Simulation summary

Task: estimate the HSE06 result for a defect pair of Y replacing Hf and C replacing O in HfO2 in Pca21 (in its lowest form at each charge) (remark: the supercell may bias an open shell's anisotropy; its two charges lie on unlike sites or axes; a charge isn't stable at this strain; not checked against measurements).
Answer: (+1/0) charge transition level above the VBM at -2% biaxial strain in the (001) plane 3.549 eV and thermodynamic transition level ε(+1/0) relative to the valence band maximum, uniaxial stress along [100] giving -1% strain 3.394 eV